Calculated properties

the Mg + As system (two neutral atoms in free space) (lowest-energy electronic solution found, vs. two non-interacting atoms) was studied in scalar-relativistic PBE0 (remark: not checked against measurements), where its pair interaction energy at an interatomic distance of 0.2 Å equals 7588.3 eV, its pair interaction energy at an interatomic distance of 0.25 Å equals 4780.4 eV, its pair interaction energy at an interatomic distance of 0.3 Å equals 3130.2 eV, its pair interaction energy at an interatomic distance of 0.35 Å equals 2121.3 eV, its pair interaction energy at an interatomic distance of 0.4 Å equals 1483.7 eV and its pair interaction energy at an interatomic distance of 0.45 Å equals 1071.9 eV.
Within scalar-relativistic Hartree-Fock, an isolated pair of neutral Mg and Cu atoms (lowest electronic state found, relative to the separate atoms) (remark: not checked against measurements) is found to have a pair interaction energy at an interatomic distance of 1 Å of 54.84 eV, a pair interaction energy at an interatomic distance of 1.1 Å of 34.75 eV, a pair interaction energy at an interatomic distance of 1.2 Å of 22.65 eV, a pair interaction energy at an interatomic distance of 1.3 Å of 15.22 eV, a pair interaction energy at an interatomic distance of 1.4 Å of 10.49 eV and a pair interaction energy at an interatomic distance of 1.5 Å of 7.355 eV.
Within scalar-relativistic ωB97M-V, the Ne + Sn system (two neutral atoms in free space) (lowest-energy electronic solution found, vs. two non-interacting atoms) (remark: not checked against measurements) is found to have a pair interaction energy at an interatomic distance of 1.8 Å of 2.678 eV, a pair interaction energy at an interatomic distance of 2 Å of 1.215 eV, a pair interaction energy at an interatomic distance of 2.2 Å of 0.545 eV, a pair interaction energy at an interatomic distance of 2.4 Å of 0.232 eV, a pair interaction energy at an interatomic distance of 2.6 Å of 0.086 eV and a pair interaction energy at an interatomic distance of 2.8 Å of 0.021 eV.
Within scalar-relativistic ωB97M-V, the Ar + As system (two neutral atoms in free space) (lowest-energy electronic solution found, vs. two non-interacting atoms) (remark: not checked against measurements) is found to have a pair interaction energy at an interatomic distance of 0.5 Å of 1156.2 eV, a pair interaction energy at an interatomic distance of 0.6 Å of 633.4 eV, a pair interaction energy at an interatomic distance of 0.7 Å of 378.7 eV, a pair interaction energy at an interatomic distance of 0.8 Å of 243.5 eV, a pair interaction energy at an interatomic distance of 0.9 Å of 162.5 eV and a pair interaction energy at an interatomic distance of 1 Å of 109.6 eV.
Within scalar-relativistic r²SCAN, the Na + Xe system (two neutral atoms in free space) (lowest-energy electronic solution found, vs. two non-interacting atoms) (remark: not checked against measurements) is found to have a pair interaction energy at an interatomic distance of 3.25 Å of 0.109 eV, a pair interaction energy at an interatomic distance of 3.5 Å of 0.058 eV and a pair interaction energy at an interatomic distance of 3.75 Å of 0.028 eV.
Within scalar-relativistic PBE0, the Sc + Tl system (two neutral atoms in free space) (lowest-energy electronic solution found, vs. two non-interacting atoms) (remark: not checked against measurements) is found to have a pair interaction energy at an interatomic distance of 0.3 Å of 9607.7 eV, a pair interaction energy at an interatomic distance of 0.35 Å of 6450.6 eV, a pair interaction energy at an interatomic distance of 0.4 Å of 4437.6 eV, a pair interaction energy at an interatomic distance of 0.45 Å of 3137.3 eV, a pair interaction energy at an interatomic distance of 0.5 Å of 2284.7 eV and a pair interaction energy at an interatomic distance of 0.6 Å of 1289.0 eV.
the Al + As system (two neutral atoms in free space) (lowest-energy electronic solution found, vs. two non-interacting atoms) was studied in scalar-relativistic LDA (remark: not checked against measurements), where its pair interaction energy at an interatomic distance of 0.5 Å equals 856.0 eV, its pair interaction energy at an interatomic distance of 0.6 Å equals 495.0 eV, its pair interaction energy at an interatomic distance of 0.7 Å equals 284.4 eV, its pair interaction energy at an interatomic distance of 0.8 Å equals 167.9 eV, its pair interaction energy at an interatomic distance of 0.9 Å equals 103.6 eV and its pair interaction energy at an interatomic distance of 1 Å equals 66.45 eV.
the Rh + Pd system (two neutral atoms in free space) (lowest-energy electronic solution found, vs. two non-interacting atoms) was studied in scalar-relativistic r²SCAN (remark: not checked against measurements), where its pair interaction energy at an interatomic distance of 0.8 Å equals 559.5 eV, its pair interaction energy at an interatomic distance of 0.9 Å equals 330.1 eV, its pair interaction energy at an interatomic distance of 1 Å equals 200.9 eV, its pair interaction energy at an interatomic distance of 1.1 Å equals 125.4 eV, its pair interaction energy at an interatomic distance of 1.2 Å equals 79.34 eV and its pair interaction energy at an interatomic distance of 1.3 Å equals 49.28 eV.
Within scalar-relativistic CCSD(T), an isolated pair of neutral Cd and Sb atoms (lowest electronic state found, relative to the separate atoms) (remark: not checked against measurements) is found to have a pair interaction energy at an interatomic distance of 2.6 Å of 0.234 eV and a pair interaction energy at an interatomic distance of 2.8 Å of 0.012 eV.
the He + Sn system (two neutral atoms in free space) (lowest-energy electronic solution found, vs. two non-interacting atoms) was studied in scalar-relativistic PBE0 (remark: not checked against measurements), where its pair interaction energy at an interatomic distance of 0.8 Å equals 55.71 eV, its pair interaction energy at an interatomic distance of 0.9 Å equals 35.60 eV, its pair interaction energy at an interatomic distance of 1 Å equals 22.80 eV, its pair interaction energy at an interatomic distance of 1.1 Å equals 14.69 eV, its pair interaction energy at an interatomic distance of 1.2 Å equals 9.549 eV and its pair interaction energy at an interatomic distance of 1.3 Å equals 6.270 eV.
the Xe + Hf system (two neutral atoms in free space) (lowest-energy electronic solution found, vs. two non-interacting atoms) was studied in scalar-relativistic LDA (remark: not checked against measurements; lacks spin-orbit coupling, which matters here), where its pair interaction energy at an interatomic distance of 1.2 Å equals 134.1 eV, its pair interaction energy at an interatomic distance of 1.3 Å equals 92.36 eV, its pair interaction energy at an interatomic distance of 1.4 Å equals 63.71 eV, its pair interaction energy at an interatomic distance of 1.5 Å equals 43.71 eV, its pair interaction energy at an interatomic distance of 1.6 Å equals 30.16 eV and its pair interaction energy at an interatomic distance of 1.8 Å equals 14.42 eV.
an isolated pair of neutral Ne and Te atoms (lowest electronic state found, relative to the separate atoms) was studied in scalar-relativistic PBE0 (remark: not checked against measurements), where its pair interaction energy at an interatomic distance of 0.5 Å equals 1012.1 eV, its pair interaction energy at an interatomic distance of 0.6 Å equals 579.6 eV, its pair interaction energy at an interatomic distance of 0.7 Å equals 356.5 eV, its pair interaction energy at an interatomic distance of 0.8 Å equals 227.5 eV, its pair interaction energy at an interatomic distance of 0.9 Å equals 143.0 eV and its pair interaction energy at an interatomic distance of 1 Å equals 88.76 eV.
the Sr + Ir system (two neutral atoms in free space) (lowest-energy electronic solution found, vs. two non-interacting atoms) was studied in scalar-relativistic r²SCAN (remark: not checked against measurements; lacks spin-orbit coupling, which matters here), where its pair interaction energy at an interatomic distance of 1.1 Å equals 141.2 eV, its pair interaction energy at an interatomic distance of 1.2 Å equals 86.97 eV, its pair interaction energy at an interatomic distance of 1.3 Å equals 53.09 eV, its pair interaction energy at an interatomic distance of 1.4 Å equals 31.64 eV, its pair interaction energy at an interatomic distance of 1.5 Å equals 18.04 eV and its pair interaction energy at an interatomic distance of 1.6 Å equals 9.504 eV.
Within scalar-relativistic LDA, the Rb + Rh system (two neutral atoms in free space) (lowest-energy electronic solution found, vs. two non-interacting atoms) (remark: not checked against measurements) is found to have a pair interaction energy at an interatomic distance of 0.3 Å of 10055.0 eV, a pair interaction energy at an interatomic distance of 0.35 Å of 6783.5 eV, a pair interaction energy at an interatomic distance of 0.4 Å of 4817.5 eV, a pair interaction energy at an interatomic distance of 0.45 Å of 3402.1 eV, a pair interaction energy at an interatomic distance of 0.5 Å of 2432.8 eV and a pair interaction energy at an interatomic distance of 0.6 Å of 1351.0 eV.
an isolated pair of neutral Br and Rb atoms (lowest electronic state found, relative to the separate atoms) was studied in scalar-relativistic r²SCAN (remark: not checked against measurements), where its pair interaction energy at an interatomic distance of 2.2 Å equals -0.982 eV and its pair interaction energy at an interatomic distance of 2.4 Å equals -2.800 eV.
the Na + As system (two neutral atoms in free space) (lowest-energy electronic solution found, vs. two non-interacting atoms) was studied in scalar-relativistic r²SCAN (remark: not checked against measurements), where its pair interaction energy at an interatomic distance of 1.8 Å equals 2.959 eV, its pair interaction energy at an interatomic distance of 2 Å equals 0.931 eV, its pair interaction energy at an interatomic distance of 2.2 Å equals -0.375 eV and its pair interaction energy at an interatomic distance of 2.4 Å equals -1.034 eV.
the Rb + Ru system (two neutral atoms in free space) (lowest-energy electronic solution found, vs. two non-interacting atoms) was studied in scalar-relativistic PBE0 (remark: not checked against measurements), where its pair interaction energy at an interatomic distance of 2.2 Å equals 0.471 eV, its pair interaction energy at an interatomic distance of 2.4 Å equals -0.118 eV and its pair interaction energy at an interatomic distance of 2.6 Å equals -0.525 eV.
Within scalar-relativistic MP2, an isolated pair of neutral Fe and Rb atoms (lowest electronic state found, relative to the separate atoms) (remark: not checked against measurements; less sure, as one determinant describes the pair poorly; far from CCSD(T), as second order isn't enough) is found to have a pair interaction energy at an interatomic distance of 1.5 Å of 11.19 eV and a pair interaction energy at an interatomic distance of 1.6 Å of 7.061 eV.
the Re + Bi system (two neutral atoms in free space) (lowest-energy electronic solution found, vs. two non-interacting atoms) was studied in scalar-relativistic Hartree-Fock (remark: not checked against measurements; lacks spin-orbit coupling, which matters here), where its pair interaction energy at an interatomic distance of 2 Å equals 7.148 eV, its pair interaction energy at an interatomic distance of 2.2 Å equals 2.997 eV and its pair interaction energy at an interatomic distance of 2.4 Å equals 1.204 eV.
Within scalar-relativistic LDA, an isolated pair of neutral Ne and Mn atoms (lowest electronic state found, relative to the separate atoms) (remark: not checked against measurements) is found to have a pair interaction energy at an interatomic distance of 1.5 Å of 4.379 eV, a pair interaction energy at an interatomic distance of 1.6 Å of 2.762 eV, a pair interaction energy at an interatomic distance of 1.8 Å of 1.171 eV, a pair interaction energy at an interatomic distance of 2 Å of 0.551 eV, a pair interaction energy at an interatomic distance of 2.2 Å of 0.279 eV and a pair interaction energy at an interatomic distance of 2.4 Å of 0.140 eV.
the Be + O system (two neutral atoms in free space) (lowest-energy electronic solution found, vs. two non-interacting atoms) was studied in scalar-relativistic MP2 (remark: not checked against measurements), where its pair interaction energy at an interatomic distance of 0.9 Å equals 6.465 eV, its pair interaction energy at an interatomic distance of 1 Å equals 0.217 eV, its pair interaction energy at an interatomic distance of 1.1 Å equals -3.102 eV and its pair interaction energy at an interatomic distance of 1.2 Å equals -4.678 eV.
the Ti + Cu system (two neutral atoms in free space) (lowest-energy electronic solution found, vs. two non-interacting atoms) was studied in scalar-relativistic LDA (remark: not checked against measurements), where its pair interaction energy at an interatomic distance of 1.8 Å equals -1.114 eV and its pair interaction energy at an interatomic distance of 2 Å equals -2.294 eV.
Within scalar-relativistic ωB97M-V, the N + Rb system (two neutral atoms in free space) (lowest-energy electronic solution found, vs. two non-interacting atoms) (remark: not checked against measurements) is found to have a pair interaction energy at an interatomic distance of 0.45 Å of 764.5 eV, a pair interaction energy at an interatomic distance of 0.5 Å of 568.3 eV, a pair interaction energy at an interatomic distance of 0.6 Å of 333.4 eV, a pair interaction energy at an interatomic distance of 0.7 Å of 202.6 eV, a pair interaction energy at an interatomic distance of 0.8 Å of 122.0 eV and a pair interaction energy at an interatomic distance of 0.9 Å of 72.61 eV.
Within scalar-relativistic MP2, the Be + Ta system (two neutral atoms in free space) (lowest-energy electronic solution found, vs. two non-interacting atoms) (remark: not checked against measurements) is found to have a pair interaction energy at an interatomic distance of 0.45 Å of 638.3 eV, a pair interaction energy at an interatomic distance of 0.5 Å of 464.8 eV and a pair interaction energy at an interatomic distance of 0.6 Å of 261.8 eV.
the Cd + Xe system (two neutral atoms in free space) (lowest-energy electronic solution found, vs. two non-interacting atoms) was studied in scalar-relativistic r²SCAN (remark: not checked against measurements), where its pair interaction energy at an interatomic distance of 0.35 Å equals 9455.2 eV, its pair interaction energy at an interatomic distance of 0.4 Å equals 6597.5 eV, its pair interaction energy at an interatomic distance of 0.45 Å equals 4786.4 eV, its pair interaction energy at an interatomic distance of 0.5 Å equals 3549.3 eV, its pair interaction energy at an interatomic distance of 0.6 Å equals 2009.0 eV and its pair interaction energy at an interatomic distance of 0.7 Å equals 1177.0 eV.
Within scalar-relativistic r²SCAN, the He + Ca system (two neutral atoms in free space) (lowest-energy electronic solution found, vs. two non-interacting atoms) (remark: not checked against measurements) is found to have a pair interaction energy at an interatomic distance of 3.25 Å of 0.118 eV, a pair interaction energy at an interatomic distance of 3.5 Å of 0.077 eV and a pair interaction energy at an interatomic distance of 3.75 Å of 0.050 eV.
Within scalar-relativistic PBE0, the V + Fe system (two neutral atoms in free space) (lowest-energy electronic solution found, vs. two non-interacting atoms) (remark: not checked against measurements) is found to have a pair interaction energy at an interatomic distance of 1.1 Å of 27.09 eV, a pair interaction energy at an interatomic distance of 1.2 Å of 13.72 eV, a pair interaction energy at an interatomic distance of 1.3 Å of 6.338 eV, a pair interaction energy at an interatomic distance of 1.4 Å of 2.617 eV, a pair interaction energy at an interatomic distance of 1.5 Å of 0.886 eV and a pair interaction energy at an interatomic distance of 1.6 Å of -0.023 eV.
the S + Ir system (two neutral atoms in free space) (lowest-energy electronic solution found, vs. two non-interacting atoms) was studied in scalar-relativistic PBE0 (remark: not checked against measurements; lacks spin-orbit coupling, which matters here), where its pair interaction energy at an interatomic distance of 1.6 Å equals 1.162 eV, its pair interaction energy at an interatomic distance of 1.8 Å equals -3.105 eV and its pair interaction energy at an interatomic distance of 2 Å equals -4.428 eV.
the V + Hg system (two neutral atoms in free space) (lowest-energy electronic solution found, vs. two non-interacting atoms) was studied in scalar-relativistic LDA (remark: not checked against measurements), where its pair interaction energy at an interatomic distance of 1.3 Å equals 46.63 eV, its pair interaction energy at an interatomic distance of 1.4 Å equals 30.77 eV, its pair interaction energy at an interatomic distance of 1.5 Å equals 20.23 eV, its pair interaction energy at an interatomic distance of 1.6 Å equals 13.18 eV, its pair interaction energy at an interatomic distance of 1.8 Å equals 5.262 eV and its pair interaction energy at an interatomic distance of 2 Å equals 1.678 eV.
Within scalar-relativistic LDA, the Cr + Tl system (two neutral atoms in free space) (lowest-energy electronic solution found, vs. two non-interacting atoms) (remark: not checked against measurements) is found to have a pair interaction energy at an interatomic distance of 0.7 Å of 764.0 eV, a pair interaction energy at an interatomic distance of 0.8 Å of 449.8 eV and a pair interaction energy at an interatomic distance of 0.9 Å of 277.3 eV.
Within scalar-relativistic LDA, the V + Cu system (two neutral atoms in free space) (lowest-energy electronic solution found, vs. two non-interacting atoms) (remark: not checked against measurements) is found to have a pair interaction energy at an interatomic distance of 1.8 Å of -0.938 eV and a pair interaction energy at an interatomic distance of 2 Å of -2.113 eV.
Within scalar-relativistic CCSD(T), the Cl + Lu system (two neutral atoms in free space) (lowest-energy electronic solution found, vs. two non-interacting atoms) (remark: not checked against measurements; less sure, as one determinant describes the pair poorly) is found to have a pair interaction energy at an interatomic distance of 1 Å of 127.8 eV and a pair interaction energy at an interatomic distance of 1.1 Å of 82.92 eV.